rhombohedral AlGa2InO6 (space group R3), ε_biax = -1.5% in the (0001) plane, all other strains zero by WC (remark: doubtful) -> hole conductivity effective mass (directional harmonic mean) 1.440 m_0
monoclinic Cd3Se4TeZn2 (space group Cm) by PBE -> cell parameter a 14.22 Å, b lattice parameter 4.312 Å, c lattice constant 10.58 Å, density ρ 5.337 g cm⁻³, average nearest-neighbor distance 2.582 Å, lattice parameter β (conventional cell) 119.0 °
orthorhombic PZT 50/50 (Pb2ZrTiO6) (space group Pmm2), strained +3.38% in shear between [100] and [001] by PBE -> theoretical band gap Eg 2.5 eV
YScO3 (space group P3m1) by PBE -> electron band mass 0.99 m_0
hexagonal MoS4W (space group P-6m2) by rev-vdW-DF2 -> E_form -1.0 eV/atom
hexagonal vanadium carbide (VC) (space group P-6m2) by PBEsol (remark: without LO-TO splitting) -> highest phonon wavenumber at q = 0 (without LO–TO splitting) 543 1/cm
Sb2Te3 (space group R-3m), -0.5% biaxial strain in the (0001) plane by r2SCAN+rVV10 -> strain-induced change in total energy 0.420 meV atom⁻¹, average in-plane stress (tensile positive) -0.384 GPa
tetragonal CaMnSi (space group P4/nmm), uniaxial strain ε = +0.75% along [001] by PBE -> theoretical band gap Eg 0.0 eV
trigonal Al2Cu9Ru (space group P-3m1), P = 2.5 GPa by LDA -> electronic density of states near the Fermi level (within about 0.4 eV) 0.468 states/eV per atom
orthorhombic O12TeW3 (space group Pmmm) by PBEsol (remark: doubtful: it includes the strain energy of another functional's geometry) -> E_form -1.8 eV/atom
orthorhombic AlGaSe3 (space group Pmn2_1) by MACE-MPA-0+D3(BJ) (machine-learned potential) -> E_form -0.6 eV/atom
monoclinic C2MgN4Pb (space group C2/m) by PET-OMAD-S (machine-learned potential) (remark: without LO-TO splitting) -> highest phonon wavenumber at q = 0 (without LO–TO splitting) 2009 1/cm
orthorhombic Ba3LaPb2 (space group Immm) by MACE-MPA-0 (machine-learned potential) -> GH 11.52 GPa, Young's modulus E in the Hill approximation 29.43 GPa
rock-salt TiN (space group Fm-3m), +2% biaxial strain in the (001) plane by PET-OMAD-S (machine-learned potential) -> strain-induced change in total energy 14.45 meV atom⁻¹, average in-plane stress (tensile positive) 11.81 GPa
trigonal Ge2O8SiSn (space group P3), P = 10 GPa by HSE06@PBE -> theoretical direct band gap 5.066 eV
tetragonal Ba3O9SnTi2 (space group P4/mmm), P = 8 GPa by PBE -> electron band mass 0.64 m_0